First-principles data

crystal, theory, result
NiGe (011) grown on InGaN2 (110) [wurtzite (10-10)], r²SCAN+rVV10, minimum distance across the interface d_min 1.90 angstrom; interface dipole 0.526 eV
I4/mcm Ta2Ni(110) on P63/mmc Na3P(10-10), r²SCAN+rVV10, minimum distance across the interface d_min 2.52 angstrom; interface dipole 2.56 eV
Ag (110) grown on SrCaGe (001), r²SCAN+rVV10, minimum distance across the interface d_min 2.56 angstrom; interface dipole 1.77 eV
NbSe2 (0001) grown on monoclinic ZrO2 (110), r²SCAN+rVV10, minimum distance across the interface d_min 2.92 angstrom; interface dipole 0.134 eV
Ag (111) grown on CaCO3 (10-11), r²SCAN+rVV10, minimum distance across the interface d_min 2.50 angstrom; interface dipole 0.826 eV
P42/mnm IrO2(100) on Fd-3m Si(110), r²SCAN+rVV10, minimum distance across the interface d_min 1.65 angstrom; interface dipole 0.905 eV
Pnnm OsAs2(101) on F-43m AlSb(100), r²SCAN+rVV10, minimum distance across the interface d_min 2.53 angstrom; interface dipole -0.358 eV
Cu (100) grown on CaGa2As2 (10-14), r²SCAN+rVV10, minimum distance across the interface d_min 2.35 angstrom; interface dipole 1.02 eV
In6S7 (001) grown on trigonal GeO2 (10-11), r²SCAN+rVV10, minimum distance across the interface d_min 2.09 angstrom
Al (100) grown on Bi12SiO20 (100), r²SCAN+rVV10, minimum distance across the interface d_min 1.73 angstrom; interface dipole 0.645 eV
YCu5 (0001) grown on YI3 (0001), r²SCAN+rVV10, minimum distance across the interface d_min 2.81 angstrom; interface dipole 0.812 eV
"RuAl (100) grown on Y2O3 (110), fit 2", r²SCAN+rVV10, minimum distance across the interface d_min 2.05 angstrom; interface dipole 2.05 eV
CuAl2 (110) grown on hexagonal CdSe (10-10), r²SCAN+rVV10, minimum distance across the interface d_min 2.50 angstrom; interface dipole -0.103 eV
FePt (001) grown on BaWO4 (001), r²SCAN+rVV10, minimum distance across the interface d_min 1.93 angstrom; interface dipole 1.35 eV
"HoTe (100) grown on ZnIn2Te4 (100), fit 3", r²SCAN+rVV10, minimum distance across the interface d_min 3.09 angstrom; interface dipole -1.26 eV
P63/mmc TaS2(0001) on I-42d CuPN2(100), r²SCAN+rVV10, minimum distance across the interface d_min 2.17 angstrom; interface dipole 1.01 eV